First-principles data

Within HSE06 on r2SCAN geometries, an O atom (bonded to 1 In, 1 Ga and 2 Zn; 2.50 Å from the defect) at interstitial H (charge -1; as H on metal; nearest metals In at 1.8 Å, Zn at 2.1 Å, In at 2.8 Å, Ga at 3.1 Å and Zn at 3.3 Å) in a-InGaZnO₄ obtained at a quenching rate of 270 K ps⁻¹ (remark: such values missed their lab check; a learned potential made the glass; usually not the lowest form at this charge; includes a lasting rearrangement of the glass) is found to have a C_Q(¹⁷O) of -3.73 MHz. Within DFT-r2SCAN, P segregant at the Ta-terminated Mo(110)/WC-type TaN(0001) coincidence interface (one solute atom per 1.05 nm², matched at 15:14 surface cells, rotated by 0.4°, TaN strained by 1.4% and -0.7%) (remark: not checked against measurements; an idealized interface, with no sites tried inside the TaN) is found to have a min E_seg vs. substitutional solute in bulk Mo (E_seg < 0: segregation favored) of -0.63 eV. an adlayer of CO on silicon-terminated RhSi (011) of MnP prototype (lattice constants b < a < c) (1.58 nm² cell) was studied in optB88-vdW//rev-vdW-DF2 (remark: not checked against measurements), where its average E_ads at 0.6 adsorbates/nm², negative for exothermic adsorption equals -1.23 eV, its average E_ads at 2.5 adsorbates/nm², negative for exothermic adsorption equals -1.20 eV, its average E_ads at 5.1 adsorbates/nm², negative for exothermic adsorption equals -1.21 eV, its average E_ads at 10.1 adsorbates/nm², negative for exothermic adsorption equals -0.95 eV, its average E_ads at 10.7 adsorbates/nm², negative for exothermic adsorption equals -0.88 eV and its average E_ads at 11.4 adsorbates/nm², negative for exothermic adsorption equals -0.82 eV. a lone Pd adatom at an A-type step edge on the Pd(111) surface was studied in r2SCAN+rVV10 (remark: this method missed its lab check on barriers; the slab's magnetism may be an artefact), where its upper-terrace diffusion barrier (hopping) equals 0.132 eV, its migration barrier along the step bottom, by hopping equals 0.455 eV, its hopping barrier for interlayer transport down the step, measured from the upper-edge site equals 0.684 eV, its Schwoebel barrier for hopping over the step edge (descent saddle less terrace saddle) equals 0.600 eV, its downhill exchange barrier at the step, from the upper edge equals 0.420 eV and its ES barrier for descent by exchange, E_saddle(step) − E_saddle(terrace) equals 0.336 eV. Within DD-PBE0 on r2SCAN geometries, Tl interstitial in a-Si₃N₄ (charge +3, Fermi level at mid-gap, mean over cells' lowest sites) (remark: not checked against measurements; a learned potential made the glass; charge or spin leaves the guest in some cells; the guest binds to a flaw of the glass in some cells) is found to have an E_sol vs. isolated Tl atom of 3.13 eV. Al interstitial in a-Y₂Si₂O₇ (charge +1, Fermi level at mid-gap, mean over cells' lowest sites) was studied in HSE06 on r2SCAN geometries (remark: not checked against measurements; a learned potential made the glass), where its E_sol vs. isolated Al atom equals -4.71 eV. The band of the antisymmetric C-H stretch of CH3 bonded to N (the higher in wavenumber of 2 such; 3 modes per cell) at the reacting site after the step O-H* + Hf(NMe2)4 → O-Hf(NMe2)3* + HNMe2 on Ge(100)-(2×1) surface made up of H–Ge–Ge–OH dimers with all OH groups on one side of the row (1.3 nm² cell) was studied in r2SCAN+rVV10 (remark: not checked against measurements; this method's intensities are noisy on Si and Ge, and weak ones by twofold or more; the product may have lower forms), where its IR intensity per cell with the field normal to the surface equals 6.0 km/mol. Within HSE06-D3(BJ)//r2SCAN+rVV10, MoO2Cl2 adsorbed on a full inhibitor layer of acetic acid (bound by AcOH + OH* → C2H3O2* + H2O; 4.5 per nm²) on hydroxylated monoclinic ZrO₂ (1̄11) surface with a bridging OH density of 4.5 nm⁻² (1.33 nm² cell) (remark: not checked against measurements; includes a rearrangement of the surface) is found to have a molecular adsorption energy, E(surface + molecule) − E(surface) − E(molecule) of -2.00 eV. Within ωB97M-V//ωB97X-D3(BJ), the reactant complex of the gas-phase ligand exchange MoBr4 + AlH(CH3)2 → MoHBr3 + Al(CH3)2Br (triplet) (remark: not checked against measurements) is found to have a relative enthalpy at 298 K (vs. separated reactants) of -40.9 kJ mol⁻¹. Within ωB97X-D3(BJ), the complex formed between CH₃CH₂OH and SiF(OSiH₃)₃ in the gas phase before they react to yield HF and Si(OSiH₃)₃(OCH₂CH₃) (singlet; second reactant: a molecular model of a fluoride; surface modeled: silica) is found to have a scissile H–O bond distance of 0.97 Å, a MBO of the H–O bond that breaks in the reaction of 0.96, a scissile Si–F bond distance of 1.60 Å, a MBO of the Si–F bond that breaks in the reaction of 1.11, a H–F separation for the bond created by the reaction of 2.30 Å and a Mayer bond order of the H–F bond formed in the reaction of 0.00. A surface Ru atom (bonded to 9 Ru, and to S of the adsorbate; level with the adsorbate-free surface's top heavy atom) beside reacted PhSH (split into C6H5S (on Ru) and H (on Ru)) on clean (0001) surface of ruthenium (coverage 0.99 per nm²) was studied in r2SCAN ΔSCF on r2SCAN+rVV10 geometries (remark: its lab check passed, but had no case like this; other products may be lower), where its Ru 3d5/2 core-level binding energy (CLBE, Fermi-level reference, aligned to one measured peak) equals 279.76 eV, its Ru 3d5/2 core-level shift with respect to the substrate line equals -0.23 eV, its Ru 3d5/2 BE shift from the substrate line (initial-state part only) equals -0.22 eV and its Ru 3d5/2 XPS shift due to final-state effects, measured from the substrate's own peak equals -0.01 eV. B₂CaRh₃ (P6/mmm) (r2SCAN structure) was studied in LAK + Boltzmann transport with a constant mean free path (remark: the same calculation in r2SCAN missed its lab check; a component's sign depends on the scattering that is assumed), where its low-field Hall coefficient R0 for H ∥ a at T = 295 K equals -0.147 ×10⁻¹⁰ m³/C, its RH (ordinary, B → 0, B ∥ c, T = 295 K, negative if electron-like) equals 2.19 ×10⁻¹⁰ m³/C and its ordinary Hall effect (OHE) coefficient averaged over orientations at 295 K (weak field, negative for electrons) equals 0.631 ×10⁻¹⁰ m³/C. Within r2SCAN+rVV10, monoclinic Hf₀.₅Zr₀.₅O₂ of space group P21/c doped with Al (12.5% of cation sites) and Si (6.25% of cation sites), compensated by vacancies on 3.12% of O sites (stress-free, one quasi-random Hf13Zr13Al4Si2O62 cell) is found to have a tr(ε^S)/3 (static, relative) of 17.5, a smallest principal value of εr^S (static) of 15.4, a middle eigenvalue of the static dielectric tensor at fixed strain of 18.2 and a largest principal low-frequency dielectric constant, clamped (fixed strain) of 18.8. Within ωB97X-D3(BJ), the gas-phase TS connecting the reactants CH₃CH₂SH and Si(O)(OSiH₃)₃ with the products CH₂CH₂SH and Si(OH)(OSiH₃)₃ (doublet path; second reactant: a molecular model of a non-bridging oxygen, which is an Si-O radical; surface modeled: silica) is found to have an imaginary frequency ν‡ (absolute value) of 406 cm⁻¹, a Hirshfeld partial charge summed over the first reactant's atoms of 0.14 e and a net spin population on the first reactant fragment of 0.29. Within ωB97X-D3(BJ), gaseous Ru(CO)(NH3)⁻ (doublet, anion of: ammine(carbonyl)ruthenium) is found to have a ZPVE of 1.202 eV and a harmonic wavenumber of the highest-frequency mode of 3572 cm⁻¹. Within transition-state theory on r2SCAN+rVV10, an isolated H atom on a freestanding graphene monolayer with a single C vacancy defect (remark: not checked against measurements; only between two bound sites, not for getting free; leaving the opening costs more; rough, by a factor of ten or more; no tunnelling) is found to have a log10 of the rate constant in s⁻¹ for crossing the barrier through the sheet from the landing site at 25 °C of 4.2, a log10 of the prefactor for crossing the barrier through the sheet in s⁻¹ (from where it lands, 25 °C) of 13.2, a log10 of the rate constant in s⁻¹ for crossing the barrier through the sheet from the landing site at 400 °C of 9.3 and a log10 of the prefactor for crossing the barrier through the sheet in s⁻¹ (from where it lands, 400 °C) of 13.2. The boron monovacancy (V_B) in zinc-blende BP (F4̄3m) (charge -3, no free-carrier scattering, 1e20 defects/cm³) was studied in HSE06 (partly with r2SCAN force constants) + T-matrix and Boltzmann transport (remark: the same calculation in r2SCAN missed its lab check on dopants that give free carriers; from a small supercell, whose images affect the defect strongly; a lower structure may have been missed; this charge state may not be the stable one), where its average inverse relaxation time for phonon-defect scattering at 1.5 THz equals 0.15 ns⁻¹, its average inverse relaxation time for phonon-defect scattering at 2 THz equals 0.49 ns⁻¹, its average inverse relaxation time for phonon-defect scattering at 3 THz equals 2.7 ns⁻¹, its average inverse relaxation time for phonon-defect scattering at 4 THz equals 10 ns⁻¹, its average inverse relaxation time for phonon-defect scattering at 6 THz equals 140 ns⁻¹ and its average inverse relaxation time for phonon-defect scattering at 8 THz equals 190 ns⁻¹. The band of the O-H stretch of hydrogen-bonded OH2 bonded to Ga (the 2nd highest in wavenumber of 5 such; one mode per cell) on GaN(0001), with OH on three in four of the top Ga atoms and H2O on the rest (1.0 nm² cell) was studied in r2SCAN+rVV10 (remark: the slab has an unscreened polarization field), where its vibrational frequency in the harmonic approximation equals 2986 cm⁻¹ and its harmonic frequency with H replaced by D equals 2183 cm⁻¹. the gas-phase dissociative ionization e⁻ + Sn(nBu)Cl3 → Sn(nBu)Cl2⁺ + Cl + 2 e⁻ was studied in ωB97M-V//ωB97X-D3(BJ) (remark: not checked against measurements), where its thermodynamic energy threshold E_thr at 0 K equals 11.07 eV. Within ωB97M-V//ωB97X-D3(BJ), the gas-phase dissociation CF3OCF=CF2⁺ → CF3O⁺ (much stretched) + C2F3 (parent molecule: perfluoro(methyl vinyl ether)) (remark: not checked against measurements; DFT may falsely share the charge between the ion's pieces) is found to have a dissociation energy D_0 of 8.18 eV. the asymmetric 48.9° grain boundary (1 -4 0)/(-10 -2 7) (Σ51) in bcc Ta was studied in DFT-PBEsol (remark: not checked against measurements; a lower structure may exist; may depend on the cell's size), where its EGB equals 1.5 J m-2. the H-transfer step from adsorbed CH₃C(O)CHCHCHC to the Rh(211) surface, CH₃C(O)CHCHCHC* → CH₂C(O)CHCHCHC* + H* was studied in harmonic transition-state theory on r2SCAN+rVV10//rev-vdW-DF2 (remark: the same calculation in rev-vdW-DF2 missed its lab check on barriers; the slab's lower magnetic state isn't used), where its log10 of the rate constant of the forward reaction in s⁻¹ at 200 °C equals 8.0, its log10 of the rate constant of the forward reaction in s⁻¹ at 300 °C equals 8.9, its log10 of the rate constant of the forward reaction in s⁻¹ at 400 °C equals 9.5 and its lg(k_rev/s⁻¹) at 300 °C, site-normalised, unit coverages equals 7.2. the first intermediate in the aqueous cleavage of the Si-Si bond of Si(SiH3)(NH2)(OH)-SiH3 (a cluster model of silicon with nitrogen) by OH⁻ (3 further explicit waters, etchant at 1 mol/L, associative path; at this point: adduct) was studied in ωB97M-V/SMD//B3LYP-D4, where its Wiberg bond index of the Si–Si bond to the leaving group equals 0.74, its partial charge on the central Si from IAO population analysis equals 1.18 e and its intrinsic atomic orbital (IAO) charge of the departing silicon equals 0.13 e. A C atom (in C9H16HfN2; bonded to 3 H and N; one of 3 alike) of the adsorbed product of the step O-Hf(C5H5)(NMe2)2* + H → O-Hf(C5H5)(NMe2)(NMeCH2)* + H2 (earlier: HfCp(NMe2)3 binds at O-H and loses NMe2 as HNMe2) on α-cristobalite SiO2(101) with 4.9 single silanols per nm² (coverage 0.61 per nm²) was studied in r2SCAN+rVV10 (remark: the product may have lower forms), where its d_min(C–H) equals 1.09 Å, its maximum bond distance r_max(C–H) equals 1.10 Å, its internuclear distance of the carbon-nitrogen bond equals 1.46 Å and its height above the topmost non-hydrogen atom of the adsorbate-free surface equals 3.1 Å. Within PBE0-D3(BJ)/SMD//B3LYP-D4, the aqueous reaction HF + H14Si9 (SMILES [SiH2]1[SiH]2[SiH2][SiH]3[SiH2][SiH]1[SiH2][SiH]3[SiH2]2) → H13FSi9 (SMILES F[Si]12[SiH2][SiH]3[SiH2][SiH]([SiH2][SiH]1[SiH2]3)[SiH2]2) + H2 (undissociated molecules at 1 mol/L in pure water, no explicit solvent) (remark: checked against only a few measurements; the continuum hydrates HF too weakly) is found to have a ΔrG(25 °C) of -58.8 kJ mol⁻¹. Within RPBE + dilute-defect thermodynamics, interstitial Al in RuAl (Pm-3m) (Al-Al dumbbell on Al's site, oriented about ⟨110⟩) (remark: not checked against measurements; uses lower magnetic states in which it wasn't relaxed) is found to have an Arrhenius formation energy at 300 °C at exact stoichiometry of 5.19 eV, an effective formation energy at 300 °C with 0.2 at.% excess Al of 4.66 eV and an effective formation energy at 300 °C with 0.2 at.% excess Ru of 5.72 eV. Within transition-state theory on r2SCAN-D4//PBE0-D3(BJ), the gas-phase reaction VCp2 + HF → VCpF + CpH (remark: not checked against measurements; the saddle lies below the separated products; the barrier from the reactants' complex may be much higher) is found to have a common logarithm of the pseudo-unimolecular rate constant in s⁻¹ at 200 °C with the co-reactant at 100 Pa of -0.6, a common logarithm of the pseudo-unimolecular rate constant in s⁻¹ at 300 °C with the co-reactant at 100 Pa of 0.3 and a common logarithm of the pseudo-unimolecular rate constant in s⁻¹ at 400 °C with the co-reactant at 100 Pa of 0.9. Gallium incorporated on the arsenic sublattice in monoclinic As₂Se₃ (P2₁/c) (on the 4e site with 3 Se neighbours at a mean 2.42 Å) was studied in DD-RSH-CAM (remark: a further charge may be stable; a charge may not be stable; a lower state may be missing), where its lowest stable charge state equals -2 e. Within B3LYP-D4/C-PCM with no outer waters, [Mg(NH₂OH)(OH)(H₂O)₄]⁺(aq) (octahedral, singlet, ligand bound by 1 amine N, protonated at O on N; ligand, in any protonation state: hydroxylamine) is found to have a maximum harmonic frequency ω_max of 3839 cm⁻¹. Within PBEsol + Boltzmann transport with a constant mean free path, NaSb₃Zn₄ (P6₃/mmc) (r2SCAN structure) (remark: not checked against measurements; its Fermi surface is small, so slight doping could change this greatly; it has a gap, or nearly one, in some functional, so may be no metal) is found to have a transverse ordinary magnetoresistance Δρ/ρ0 (three-axis mean, B × mean free path = 100 T·nm) of 10 %, a transverse ordinary magnetoresistance Δρ/ρ0 (three-axis mean, B × mean free path = 1000 T·nm) of 200 %, an orbital Δρ/ρ (B ∥ I, three-axis average, Bℓ = 100 T nm) of 3.9 % and an orbital Δρ/ρ (B ∥ I, three-axis average, Bℓ = 1000 T nm) of 23 %. the aqueous cleavage of the Si-O bond of Si(CH3)3-OSi(OH)3 (a cluster model of a silylated oxide or low-k film) by HF (3 further explicit waters, etchant at 1 mol/L, associative path) was studied in DLPNO-CCSD(T)/CBS//B3LYP-D4 plus ωB97M-V/SMD solvation (remark: this method missed its lab check; in ωB97M-V/SMD it lies below a neighboring minimum, so is no barrier from that side), where its Gibbs free energy of the first transition state (Si-F bond formation and 2 H transfers) relative to the separated reactants at 25 °C equals 116.4 kJ mol⁻¹ and its relative Gibbs energy of TS2 at 25 °C (Si-O cleavage and 2 H transfers, separated reactants set to zero) equals 116.0 kJ mol⁻¹. Within DFT-r2SCAN, a Zn atom (bonded to 4 O; 3.18 Å from the defect) at interstitial H (charge -1; as H on metal; nearest metals Zn at 1.7 Å, In at 1.9 Å, Zn at 2.5 Å, In at 2.9 Å and Zn at 3.2 Å) in amorphous In-Ga-Zn oxide (In:Ga:Zn = 1:1:4) (remark: such values missed their lab check; a learned potential made the glass; usually not the lowest form at this charge) is found to have a nuclear quadrupole coupling constant C_Q of ⁶⁷Zn of 21.0 MHz and a ηQ of 0.73.